Simulation summary

HSE06 run on ZrCa2GeN4 (space group P2/m), under an applied pressure of 4 GPa finished: calculated energy gap = 1.68 eV
HSE06 run on Nb2FeMn intermetallic (space group Fm-3m) (remark: doubtful; without LO-TO splitting) finished: top zone-centre optical mode = 220 cm⁻¹
TM run on V4Mo intermetallic (space group R-3m), under an applied pressure of 16 GPa finished: density of electronic states g(E) within roughly 0.2 eV on either side of the Fermi level = 1.304 states/eV per atom
HSE06 run on Ba2N2H (space group C2/c), +1% (001) biaxial strain finished: density of electronic states g(E) within roughly 0.2 eV on either side of the Fermi level = 0.148 states/eV per atom
r2SCAN+SOC run on Sr4Rh4PbSi3 (space group I4mm) finished: V/N = 25.6 Å³/atom
r2SCAN run on SrPdGa intermetallic (space group P-6m2) (remark: doubtful) finished: mean carrier speed at the Fermi energy = 5.478 10⁵ m/s
OFR2 run on sodium indium gallium iodide NaIn2GaI4 (space group P2/m) finished: V/N = 36.4 Å³/atom
mBEEF run on Hf3NbPd2 (space group P4mm) finished: ΔH_f = -0.45 eV atom⁻¹